Calculations on MnHfCl6 (space group R-3) with r2SCAN + spin-orbit coupling yield a magnetic anisotropy energy density of -0.071 MJ/m³ and an E_MAE of -0.084 meV per magnetic atom.
With r2SCAN+rVV10, we obtain for NH4Al(BH4)4 (space group Fddd, no. 70) a hole mass along the a-axis of 2.4 m₀, a m_h* (∥ b) of 4.5 m₀ and a hole effective mass along [001] of 10 m₀.